- orthorhombic AgTaS3 in Cmcm, No. 63: HSE06 with spin–orbit coupling conduction-band effective mass along the lightest axis 0.39 m_e, largest principal electron effective mass 0.58 m_e, electron density-of-states effective mass 0.48 m_e, CB effective density of states at 300 K 8.3e+18 cm⁻³, hole eff. mass 0.44 m_e, hole effective mass along the lightest direction 0.21 m_e
- V8O15 in P-1: HSE06 conduction-band effective mass along the lightest axis 1.3 m_e, electron density-of-states effective mass 2.5 m_e, CB effective density of states at 300 K 1e+20 cm⁻³, hole eff. mass 3.5 m_e, hole effective mass along the lightest direction 1.6 m_e, mh* (DOS) 2.5 m_e
- hexagonal ScTaN2 in P63/mmc, No. 194: HSE06 with spin–orbit coupling conduction-band effective mass along the lightest axis 0.22 m_e, largest principal electron effective mass 0.50 m_e, electron density-of-states effective mass 0.98 m_e, CB effective density of states at 300 K 2.4e+19 cm⁻³, hole eff. mass 0.067 m_e, hole effective mass along the lightest direction 0.046 m_e
- monoclinic Ag2HgSnTeSe3 in Cm, No. 8: HSE06 with spin–orbit coupling conduction-band effective mass along the lightest axis 0.065 m_e, largest principal electron effective mass 0.074 m_e, electron density-of-states effective mass 0.053 m_e, CB effective density of states at 300 K 3.1e+17 cm⁻³, hole eff. mass 0.36 m_e, hole effective mass along the lightest direction 0.15 m_e
- stannite-type Cu2HgSnSe4: HSE06 with spin–orbit coupling conduction-band effective mass along the lightest axis 0.050 m_e, largest principal electron effective mass 0.055 m_e, electron density-of-states effective mass 0.044 m_e, CB effective density of states at 300 K 2.3e+17 cm⁻³, hole eff. mass 0.68 m_e, hole effective mass along the lightest direction 0.66 m_e
- tetragonal CuHg2GaTe4 in I-42m, No. 121: HSE06 with spin–orbit coupling conduction-band effective mass along the lightest axis 0.044 m_e, largest principal electron effective mass 0.060 m_e, electron density-of-states effective mass 0.042 m_e, CB effective density of states at 300 K 2.2e+17 cm⁻³, hole eff. mass 0.28 m_e, hole effective mass along the lightest direction 0.24 m_e